Computed values

## Ti2B (C2/m)
HISS results
DOS near E_F (about ±0.4 eV): 0.384 states/eV per atom

## HfTiPd4O12 (C2/m)
LDA results
remark: doubtful
direction-averaged hole mass m_h (harmonic mean): 1.226 m_e

## Nb5W2 (I4/mmm), neutral vacant Nb site (site 1 of 3), supercell size: 35 atoms
HSE06 results
DOS near E_F (about ±0.4 eV): 0.813 states/eV per atom

## CdHg4S2Se3(100) (I-4m2), 4.3 Å slab
r2SCAN results
EA: 4.12 eV